DFT results

Compound; Symmetry; System; Method; Remark; Ionization energy [eV]
(102)-oriented AgCuAl2Te4 surface; #82; AgCuAl2Te3-terminated, with Te beneath, from the bulk band edges; r2SCAN+rVV10; -; 5.2
(010)-oriented C10H12Br4N2Pb surface; #12; terminated by half a plane of Br, with 4 H beneath, from the bulk band edges; HSE06 hybrid DFT; -; 6.6
(010)-oriented BeSnAsP surface; #24; As-terminated, with half a plane of P and Be2Sn2 beneath, from the bulk band edges; r2SCAN meta-GGA; -; 5.1
(100)-oriented ordered ZnTe0.5Se0.5 surface; #115; ZnTe-terminated, with ZnSe beneath, from the bulk band edges; HSE06 hybrid DFT; -; 5.8
TmVO4; I41/amd; (100) surface, ending in O over TmVO2, from the bulk band edges; HSE06 hybrid DFT; 4f levels left out; 8.8
CdZn7Se8; F-43m; (210) surface, ending in 2 Se (out of 3 Se) over 4 Zn, from the bulk band edges; r2SCAN meta-GGA; -; 6.4
(101)-oriented CuCdF4 surface; #140; F-terminated, with Cd beneath, from the bulk band edges; r2SCAN meta-GGA; -; 7.0
In2Te5(II); #15; (001) surface, Te-terminated, with Te and In beneath, from the bulk band edges; HSE06 hybrid DFT; -; 5.3
Al2TeO6; P42/mnm; (101) surface, ending in O over Al, O, O and Te, from the bulk band edges; r2SCAN meta-GGA; -; 7.4
(0001)-oriented Cu3VTeS3 surface; #160; terminated by 3 Cu, with 3 S beneath, from the bulk band edges; r2SCAN meta-GGA; -; 5.7
(20-1)-oriented ordered Sr0.5Ca0.5O2 surface; #12; O-terminated, with Ca beneath, from the bulk band edges; HSE06 hybrid DFT; -; 5.5
(011)-oriented Sr2GeO4 surface; #14; O-terminated, with O, O and Ge beneath, from the bulk band edges; r2SCAN meta-GGA; -; 6.6